Computed values

ωB97X-D3(BJ) run on abstraction TS for WOF4(g) + CH3(g) → WOF3(g) + CH3F(g), via the spin-doublet route finished: magnitude of the imaginary frequency = 1072 cm-1, W-C distance (additional bond between the two reactants) = 3.41 Å, W-C Mayer bond order (additional bond between the two reactants) = 0.31, total Hirshfeld charge on the first reactant's atoms = -0.24 e, net spin population on the first reactant's atoms = 0.56